| crystal | symmetry | case | method | remark | result |
|---|---|---|---|---|---|
| Si2N2O (disilicon dinitride oxide) | - | recoiling N atom, sinoite lattice with c < b < a, 3-fold Si-coordinated site, cell size 200 atoms, temperature 0 K, [-0.36 -1 0.1] knock-on, 69° off the vector to a bonded neighbour, O atom 4.1 Å ahead with a lateral offset of 0.2 Å, one simulation with 17.2 eV transferred to the struck atom | r2SCAN molecular dynamics | - | PKA displacement magnitude Δr(t = 294.16 fs) 4.06 Å |
| WSe2 | - | recoiling Se atom, 2H polytype, bonded to 3 W, 150-atom cell at 0 K, at r2SCAN+rVV10's lattice, kicked about 3° off [0001], 47° from pointing at a bonded neighbour, on a line that passes 0.2 Å from the Se atom 3.3 Å ahead, one trajectory after a recoil of 42.8 eV | r2SCAN molecular dynamics | - | PKA displacement magnitude Δr(t = 62.37 fs) 2.40 Å; PKA displacement magnitude Δr(t = 92.64 fs) 2.60 Å; PKA displacement magnitude Δr(t = 138.68 fs) 2.63 Å; PKA displacement magnitude Δr(t = 209.48 fs) 2.21 Å; PKA displacement magnitude Δr(t = 311.07 fs) 1.35 Å; PKA displacement magnitude Δr(t = 462.72 fs) 0.93 Å |
| Si3N4 | - | recoiling Si atom, β-Si3N4 structure, bonded to 4 N, 182-atom cell at 0 K, kicked along [-0.54 0.06 0.49 -1], 34° from pointing at a bonded neighbour, on a line that passes 0.3 Å from the Si atom 3.0 Å ahead, one trajectory after a recoil of 97.2 eV | r2SCAN molecular dynamics | - | PKA displacement magnitude Δr(t = 3.5 fs) 0.87 Å; PKA displacement magnitude Δr(t = 4.89 fs) 1.18 Å; PKA displacement magnitude Δr(t = 7.42 fs) 1.70 Å; PKA displacement magnitude Δr(t = 10.86 fs) 2.24 Å; PKA displacement magnitude Δr(t = 16.36 fs) 2.67 Å; PKA displacement magnitude Δr(t = 24.74 fs) 3.14 Å |
| InGaZnO4 (IGZO) | - | recoiling O atom, layered structure with Ga/Zn ordering, lattice parameters b < a < c, bonded to 1 Ga and 3 In, 182-atom cell, 0 K, knock-on direction roughly 3° off [001], 56° away from the nearest bond direction, path passing 1.7 Å from the O atom 4.5 Å ahead, one trajectory after a 15.7 eV recoil | r2SCAN molecular dynamics | may be off, as a trajectory didn't conserve energy well | PKA displacement magnitude Δr(t = 311.51 fs) 5.54 Å; PKA displacement magnitude Δr(t = 469 fs) 5.49 Å |
| BN (boron nitride) | F-43m | recoiling B atom, struck atom bonded to 4 N, 35.7 eV transferred, single event, 184 atoms per cell, 0 K, initial momentum along [-1 -0.72 0.65], 11° off the direction to a bonded atom, N lying 1.5 Å downrange at a lateral offset of 0.3 Å | r2SCAN molecular dynamics | - | PKA displacement magnitude Δr(t = 24.19 fs) 0.81 Å; PKA displacement magnitude Δr(t = 35.34 fs) 0.41 Å; PKA displacement magnitude Δr(t = 52.03 fs) 0.16 Å; PKA displacement magnitude Δr(t = 76.18 fs) 0.29 Å; PKA displacement magnitude Δr(t = 114.23 fs) 0.06 Å; PKA displacement magnitude Δr(t = 171.19 fs) 0.07 Å |
| ordered In0.5Ga0.5As | - | recoiling As atom, ZB with CuAu ordering, 2 Ga + 2 In nearest neighbours, 144-atom cell, 0 K, PKA direction [1 -0.47 -0.69], 56° off the nearest-neighbour bond, straight-line miss distance 1.2 Å at the In atom 4.8 Å ahead, single run at 13.1 eV | r2SCAN molecular dynamics | - | PKA displacement magnitude Δr(t = 61.86 fs) 2.93 Å; PKA displacement magnitude Δr(t = 89.78 fs) 3.66 Å; PKA displacement magnitude Δr(t = 136.16 fs) 4.48 Å; PKA displacement magnitude Δr(t = 203.66 fs) 5.19 Å; PKA displacement magnitude Δr(t = 300.84 fs) 5.89 Å; PKA displacement magnitude Δr(t = 450.84 fs) 5.61 Å |
| MoS2 | - | recoiling Mo atom, 2H polytype, bonded to 6 S, 150-atom cell at 0 K, at r2SCAN+rVV10's lattice, kicked about 3° off [10-10], 65° from pointing at a bonded neighbour, on a line that passes 1.4 Å from the Mo atom 2.8 Å ahead, one trajectory after a recoil of 51.4 eV | r2SCAN molecular dynamics | - | PKA displacement magnitude Δr(t = 69.03 fs) 3.87 Å; PKA displacement magnitude Δr(t = 103.77 fs) 4.01 Å; PKA displacement magnitude Δr(t = 150.85 fs) 3.90 Å; PKA displacement magnitude Δr(t = 228.98 fs) 3.12 Å; PKA displacement magnitude Δr(t = 340.24 fs) 3.71 Å; PKA displacement magnitude Δr(t = 509.25 fs) 3.19 Å |
| InP (indium phosphide) | F-43m | recoiling In atom, struck atom bonded to 4 P, 17.2 eV transferred, single event, 144 atoms per cell, 0 K, initial momentum along [-1 -0.72 0.65], 11° off the direction to a bonded atom, P lying 2.5 Å downrange at a lateral offset of 0.5 Å | r2SCAN molecular dynamics | - | PKA displacement magnitude Δr(t = 834.49 fs) 1.05 Å |